Calculated properties

Task: estimate the r2SCAN ΔSCF on r2SCAN+rVV10 geometries result for an O atom (in a molecule with no bond to the surface; bonded to C and Hf; accepting an H bond from O) of intact adsorbed Hf(MeCp)2Me(OMe) on low-cristobalite SiO$_2$ (101) facet terminated by single silanols at 4.9/nm² (adsorbed at an areal density of 0.61/nm²) (remark: its lab check passed, but had no case like this).
Answer: O 1s core ionization energy (relative to the vacuum level of the surface with no adsorbate, calibrated using one experimental peak) 536.83 eV, O 1s relative binding energy (substrate line set to zero) -1.15 eV, initial-state term of ΔE$_B$(O 1s) relative to the substrate line -0.47 eV and relaxation contribution to the O 1s chemical shift with respect to the substrate peak -0.68 eV

Task: estimate the r2SCAN ΔSCF on r2SCAN+rVV10 geometries result for a surface O atom (bonded to Hf, and to Si of the adsorbate; accepting an H bond from O; level with the adsorbate-free surface's top heavy atom) beside the adsorbed product of the step O-H* + SiMe3Cl → O-SiMe3* + HCl on hydroxylated monoclinic HfO$_2$($\bar{1}$11) surface (2.3 terminal OH/nm², 2.3 bridging OH/nm²) (adsorbed at an areal density of 0.76/nm²) (remark: its lab check passed, but had no case like this; the product may have lower forms).
Answer: O 1s core ionization energy (relative to the vacuum level of the surface with no adsorbate, calibrated using one experimental peak) 535.19 eV, O 1s relative binding energy (substrate line set to zero) -0.02 eV, initial-state term of ΔE$_B$(O 1s) relative to the substrate line -0.64 eV and relaxation contribution to the O 1s chemical shift with respect to the substrate peak 0.62 eV

Q: What does HSE06 ΔSCF on r2SCAN+rVV10 geometries give for a surface O atom (bonded to H and 2 Al, and to Hf of the adsorbate; donating an H bond to O; level with the adsorbate-free surface's top heavy atom; one of 2 alike) beside the adsorbed product of the step O-H* + Hf(MeCp)2Me(OMe) → O-Hf(MeCp)2(OMe)* + CH4 on hydroxylated α-Al2O3(0001), with 15.3 bridging OH per nm² (coverage 0.73 per nm²) (remark: its lab check passed, but had no case like this; the product may have lower forms)?
A: The O 1s core ionization energy (relative to the vacuum level of the surface with no adsorbate, calibrated using one experimental peak) is 535.71 eV and the O 1s relative binding energy (substrate line set to zero) is 1.56 eV.

Task: estimate the r2SCAN ΔSCF on r2SCAN+rVV10 geometries result for an O atom (in C6H15O3Si; bonded to C and Si, and to Zn of the surface) of reacted Si(OEt)4 (split into C6H15O3Si (on O and Zn) and C2H5O (on Zn)) on bare a-InGaZnO$_4$ (adsorbed at an areal density of 0.86/nm²) (remark: its lab check passed, but had no case like this; one small patch, and a learned potential made the glass; other products may be lower).
Answer: O 1s core ionization energy (relative to the vacuum level of the surface with no adsorbate, calibrated using one experimental peak) 538.54 eV, O 1s relative binding energy (substrate line set to zero) 2.51 eV, initial-state term of ΔE$_B$(O 1s) relative to the substrate line 1.46 eV and relaxation contribution to the O 1s chemical shift with respect to the substrate peak 1.05 eV

Q: What does PBEsol ΔSCF on r2SCAN+rVV10 geometries give for an O atom (in C5H9O2; bonded to H and C; donating an H bond to O) of reacted acetylacetone (enol) (turned into C5H9O2 (with H from the slab, on Si)) on Si(110), with one H on each top Si atom (coverage 0.80 per nm²) (remark: other products may be lower)?
A: The O 1s core ionization energy (relative to the vacuum level of the surface with no adsorbate, calibrated using one experimental peak) is 537.74 eV.